DFT results

formula & space group & system & theory & calculated E$_g$ [eV] \\
\hline
Ge4H8N2S2 & C2/c & - & PBE0 & 4.30 \\
C$_8$H$_{26}$Al$_2$N$_4$ & P$\bar{1}$ & 1.5 GPa & HSE06+D3 & 5.03 \\
chlorine (Cl) & Cmce & 1.5 GPa & DD-PBE0 & 5.23 \\
ScCuAl$_4$Ge$_2$ & R$\bar{3}$m & - & HISS & 0.00 \\